Calculated properties

Measurements on YB2 (P6/mmm) find a resistivity of 39 μΩ cm (AlB2 type, single crystal, in the basal plane) and a resistivity of 39 μΩ cm (298 K). GGA-PBEsol gives AlB2-type yttrium diboride a phonon-induced electrical resistivity parallel to the basal plane at room temperature of 11.96 micro-ohm cm, a phonon-limited resistivity along the c axis at room temperature of 14.44 micro-ohm cm, an e-ph coupling constant of 0.375 and an electron mean free path (EMFP) at room temperature of 10.17 nm.
r²SCAN gives hexagonal Al$_{3}$IrTa$_{2}$ in P6$_{3}$/mmc a phonon-induced electrical resistivity parallel to the basal plane at room temperature of 62.82 micro-ohm cm, a phonon-limited resistivity along the c axis at room temperature of 29.11 micro-ohm cm, an e-ph coupling constant of 0.475 and an electron mean free path (EMFP) at room temperature of 4.172 nm.
r²SCAN gives tetragonal Pd$_{3}$Ir in I4/mmm a phonon-induced electrical resistivity parallel to the basal plane at room temperature of 11.63 micro-ohm cm, a phonon-limited resistivity along the c axis at room temperature of 24.45 micro-ohm cm, an e-ph coupling constant of 0.307 and an electron mean free path (EMFP) at room temperature of 6.185 nm.
r²SCAN gives tetragonal Ir$_{2}$TiY in P4/mmm a phonon-induced electrical resistivity parallel to the basal plane at room temperature of 35.52 micro-ohm cm, a phonon-limited resistivity along the c axis at room temperature of 33.60 micro-ohm cm, an e-ph coupling constant of 0.689 and an electron mean free path (EMFP) at room temperature of 5.476 nm.